DFT results

- SbPO4 [P21/m], Si substituting for P, 1 in 4: MACE-MPA-0+D3(BJ) (machine-learned potential) substitution energy -0.03 eV
- ordered CdSe₀.₇₅S₀.₂₅ [No. 215], Te substituting for S, sublattice concentration 1/4: BLYP+D3 (remark: doubtful: it includes the strain energy of another functional's geometry) substitution energy 0.90 eV
- magnesium copper arsenide (MgCuAs) [No. 129], C substituting for As, sublattice concentration 1/8: PBE+D3(BJ) (remark: doubtful: it includes the strain energy of another functional's geometry) substitution energy 3.47 eV
- magnesium scandium selenide (MgSc₂Se₄) [No. 141], Bi substituting for Mg, sublattice concentration 1/4: AM05 (remark: doubtful: it includes the strain energy of another functional's geometry) substitution energy 2.96 eV
- ordered Si₂.₅Ge₀.₅N₄ [No. 6], C substituting for N (site 1 of 8), sublattice concentration 1/16: PBE+D3 (remark: doubtful: it includes the strain energy of another functional's geometry) substitution energy 3.43 eV
- Si4GeC3 [P-43m], N substituting for Ge, 1 in 4: PBEsol substitution energy -4.71 eV
- rock-salt PbTe [Fm-3m], Ag substituting for Pb, 1 in 16: LDA (remark: doubtful: it includes the strain energy of another functional's geometry) substitution energy 1.18 eV
- ordered SrZr₀.₅Ti₀.₅O₃ [No. 87], N substituting for O (6-fold site), sublattice concentration 1/24: MACE-MPA-0 (machine-learned potential) substitution energy 4.52 eV
- delta′-NNb [No. 194], Cl substituting for N, sublattice concentration 1/18: SevenNet-l3i5 (machine-learned potential) substitution energy 2.48 eV
- marcasite-type FeSe₂ [No. 58], I substituting for Se, sublattice concentration 1/16: MACE-MPA-0 (machine-learned potential) substitution energy 1.49 eV
- Mg-Ag-Au compound Mg₄Ag₃Au [No. 229], Sn substituting for Mg, sublattice concentration 1/16: r2SCAN substitution energy 0.62 eV
- Ge₃N₄ [No. 220], C substituting for N, sublattice concentration 1/16: r2SCAN substitution energy 2.20 eV
- beta-N₄Si₃, C substituting for N (site 1 of 2), sublattice concentration 1/16: PBE (remark: doubtful: it includes the strain energy of another functional's geometry) substitution energy 3.31 eV
- Ba₂O₉SnSrZr₂ [No. 65], F substituting for O (site 2 of 4), sublattice concentration 1/18: r2SCAN+rVV10 (remark: doubtful: it includes the strain energy of another functional's geometry) substitution energy 1.43 eV
- CdI2-type O₂Pt, Br substituting for O, sublattice concentration 1/18: PBE+D3(BJ) substitution energy 2.02 eV
- rubidium lead oxide (Rb₂PbO₃) [No. 36], Sn substituting for Pb, sublattice concentration 1/6: PBE substitution energy -2.16 eV
- HfZrSi2O8 [I-4m2], Sb substituting for Si (site 2 of 2), 1 in 6: AM05 (remark: doubtful: it includes the strain energy of another functional's geometry) substitution energy 7.78 eV
- Sc2GaN3 [P-1], Ti substituting for Sc (site 3 of 3), 1 in 8: MACE-MPA-0 (machine-learned potential) substitution energy 0.46 eV
- ordered Hf₀.₅Ti₀.₅Si [No. 11], Nb substituting for Hf, sublattice concentration 1/8: MACE-MPA-0 (machine-learned potential) substitution energy 0.33 eV
- ordered MgS₀.₅Se₀.₅ [No. 160], Br substituting for Se (site 1 of 2), sublattice concentration 1/8: r2SCAN+rVV10 (remark: doubtful: it includes the strain energy of another functional's geometry) substitution energy 2.01 eV
- HgZnSe2 [R3m], In substituting for Hg, under -1% of biaxial strain in the (0001) plane ({111} on the underlying cubic axes), 1 in 7: LDA (remark: doubtful: it includes the strain energy of another functional's geometry) substitution energy -0.10 eV
- Mn-Fe-Al compound MnFe₂Al [No. 71], Cd substituting for Al, +0.75% (100) biaxial strain ({110} of the parent cubic lattice), 1 out of 8 replaced: r2SCAN (remark: doubtful: it includes the strain energy of another functional's geometry) substitution energy 2.62 eV
- lithium titanium oxide (LiTiO₂) [No. 123], N substituting for O (next to 4 Li and 2 Ti), sublattice concentration 1/16: SevenNet-l3i5 (machine-learned potential) substitution energy 2.90 eV
- Cd₃S₄Se₂Zn₃ [No. 156], Al substituting for Cd (site 2 of 3), sublattice concentration 1/9: PBEsol (remark: doubtful) substitution energy 0.09 eV
- titanium molybdenum nitride (TiMoN₂) [No. 164], C substituting for N, sublattice concentration 1/18: PBE (remark: doubtful: it includes the strain energy of another functional's geometry) substitution energy 1.72 eV
- calcium magnesium hydride (CaMg₃H₈) [No. 71], Au substituting for Mg (site 1 of 2), sublattice concentration 1/6: r2SCAN+D3(BJ) substitution energy 3.13 eV
- ordered WS₁.₇₅Se₀.₂₅ [No. 156], Cl substituting for S (site 1 of 7), sublattice concentration 1/28: MACE-MPA-0+D3(BJ) (machine-learned potential) substitution energy 0.59 eV
- chalcopyrite AlCuSe₂, Cl substituting for Se, sublattice concentration 1/16: PBE (remark: doubtful: it includes the strain energy of another functional's geometry) substitution energy 1.30 eV
- rock-salt CV, S substituting for C, sublattice concentration 1/16: PET-MAD-S 1.6 (machine-learned potential) substitution energy 0.57 eV
- sinoite (N₂OSi₂), Al substituting for Si, sublattice concentration 1/12: r2SCAN substitution energy 1.80 eV
- CaFe₂O₁₂Si₄ [No. 5], F substituting for O (site 5 of 6), sublattice concentration 1/24: r2SCAN+rVV10 (remark: not the ground state; doubtful: it includes the strain energy of another functional's geometry) substitution energy -0.16 eV
- Ta2Se3Te [P3m1], Bi substituting for Se (site 2 of 6), 1 in 18: PET-MAD-S 1.6 (machine-learned potential) (remark: doubtful: it includes the strain energy of another functional's geometry) substitution energy 1.96 eV